First-principles data

* Cl diffusion along the coincidence interface of Cu(111) with Ta-terminated rock-salt TaN(111), lattices matched 13:9 by surface cells, in-plane rotation 13.9°, TaN lattice strained to fit by -2.3% and -2.3%: r2SCAN meta-GGA (remark: this method missed its lab check; an idealized interface) activation energy including any defect formation (along [-101]) 2.01 eV, activation energy including any defect formation (along [1-21]) 2.01 eV, activation energy in the easiest direction minus the bulk's 0.57 eV, activation energy in the easiest direction minus the bulk's, plus the segregation energy -0.45 eV
* MoCl₄ adsorbed on Mo(110) with a precoverage of 10.7 NH nm⁻², surface cell area 1.12 nm²: rev-vdW-DF2 (remark: an adsorbed state may be short-lived) work function change on adsorption 2.03 eV, highest harmonic wavenumber of the adsorbate 286 cm-1
* monoclinic hafnium oxide, Niᵢ defect, minimum-energy configuration at every charge state: DD-r2SCAN (remark: not checked against measurements) transition level above valence band (+1/0) 5.29 eV, pressure coefficient of the transition level's height above the valence band (+1/0) -7 meV/GPa, pressure coefficient of the transition level's depth below the conduction band (+1/0) 15 meV/GPa
* inward H diffusion at the FM Ni(100) surface, 1.8 H atoms/nm², from the lowest-energy site within 2.15 Å below the surface to the lowest-energy site at a depth of 2.15–4.3 Å: BEEF-vdW on rescaled rev-vdW-DF2 geometries (remark: the same calculation in rev-vdW-DF2 missed its lab check) overall barrier (without zero-point energy) 0.33 eV
* Au substituting for Cu at the Σ5 (210)[001] symmetric tilt grain boundary in fcc Cu, one Au atom per 0.14 nm² of boundary, pulled along its normal at 0 K with the lateral lattice held, 30-site bicrystal 3.6 Å across at its narrowest with boundaries 12 Å apart: DFT (PBEsol) (remark: not checked against measurements; too small to tell from the scatter between runs) change in the ideal tensile strength from the clean boundary's -1.7 %
* amorphous InGaZnO_x (In/Ga/Zn molar ratio 1/4/1), O atom (bonded to 3 Ga at 1.84 to 2.00 Å), defect-free quenched configuration #3: r2SCAN with semicore states (remark: such values missed their lab check; a learned potential made the glass) quadrupole coupling C_Q of ¹⁷O 5.29 MHz
* reaction of H₃PO₄ with HfF₃(NH₂) in water to give NH₃ and P(O)(OH)₂(OHfF₃), 1 mol dm⁻³ in pure water, undissociated forms, no explicit solvent: r2SCAN-D4/SMD//B3LYP-D4 (remark: checked against only a few measurements) Gibbs energy of reaction at 25 °C -79.7 kJ/mol
* bare GaN(101̄0) surface, ordered monolayer of the phosphonic acid C18H39O3P (R-PO(OH)2 → RPO3H* + H*, R = octadecyl, H* on a surface anion), 3.04 molecules/nm², 1 per cell: rev-vdW-DF2 (remark: protons moved, so the layer isn't quite the equation's product) number of gauche bonds in the tails 0 per cell, mean number of bonds to the surface 2 per molecule, mean bond length from the molecule's O to the surface's Ga 1.85 Å
* a-La₂O₃/a-HfO₂ interface with a nearby oxygen vacancy, 2.2 Å from interface 2 in a-HfO₂, coordinated by 4 Hf: r2SCAN meta-GGA (remark: one site in one model; a metastable level in HSE06; the glass itself may hold the carrier; the same calculation in HSE06 missed its lab check) transition level above valence band of amorphous La2O3 (0/-1) 3.32 eV, transition level above valence band of amorphous La2O3 (-1/-2) 3.37 eV
* amorphous In-Zn oxide (In:Zn = 1:2), O atom (bonded to 2 In and 2 Zn; 3.14 Å from the defect) at interstitial H (charge -1; as H on metal; nearest metals In at 1.9 Å, In at 2.0 Å, Zn at 2.8 Å, In at 2.9 Å and Zn at 3.1 Å): LAK on r2SCAN geometries (remark: such values missed their lab check; a learned potential made the glass; usually not the lowest form at this charge) quadrupole coupling C_Q of ¹⁷O 3.41 MHz
* O-site F dopant in low-density a-InGaZnO₄ (5.53 g/cc), O site, original bond lengths Zn–O 2.07 Å, In–O 2.09 Å, In–O 2.15 Å, Zn–O 2.17 Å: HSE06 (relaxed in HSE06) (remark: a learned potential made the glass; not checked against measurements; one site in one model) Fermi level, counted upwards from the conduction band minimum, at which the ion takes two electrons and parts into a neutral O vacancy and a distant ion (charge +1) 0.07 eV
* aluminum nitride (AlN), Li(Al)–Mg(Al) complex, charge -1, spin 1, about Cs symmetry, nucleus: Al with 4 N at 1.87 to 1.91 Å, 5.0 Å from the atom with the most spin: PBEsol on HSE06 geometries quadrupole coupling eQVzz/h of ²⁷Al 4.45 MHz, net spin on the atom (in its Voronoi cell) 0.003 electrons
* Nb5 supported on trimethylsilylated α-cristobalite SiO₂(101) with OSiMe3 and OH surface densities of 2.4 and 2.4 nm⁻², respectively, lowest-energy geometry found, no chemical reaction with the support: DFT (PBEsol) (remark: the same calculation in r2SCAN+rVV10 missed its lab check; may include a change of the surface itself; an atom lies within the surface; rests on an intact structure that is metastable against reacting with the surface; the program warned about an electronic state) binding energy per atom against free atoms (positive if bound) 4.80 eV
* ruthenium monosilicide (RuSi) [Pm3̄m], (111) equi-biaxial tensile straining with free Poisson relaxation perpendicular to the plane: r2SCAN meta-GGA lowest phonon frequency (over a small supercell's wavevectors without the translations, negative if imaginary, at 4% biaxial strain) 3.12 THz
* adsorbate-free rutile-type SnO₂(110), ordered monolayer of the carboxylic acid C13H10O2 (R-COOH → RCOO* + H*, R = biphenyl-4-yl, H* on a surface anion), 2.33 molecules/nm², 1 per cell: rev-vdW-DF2 (remark: sensitive to the slab's thickness) mean number of bonds to the surface 2 per molecule, mean bond length from the molecule's O to the surface's Sn 2.19 Å
* wurtzite Al₀.₆₇Sc₀.₃₃N(0001) film sandwiched between two Mo(110) electrodes under short-circuit boundary conditions, 8 cation planes thick, ordered alloy with zigzag chains of the rarer cation, bcc Mo strained to fit the film, single domain, with In in place of all the outermost cations at its top interface, polarized toward the top interface: r2SCAN+rVV10 (remark: not checked against measurements; an interface reacted) shift of the top interface's electron barrier from the stoichiometric interface's -0.32 eV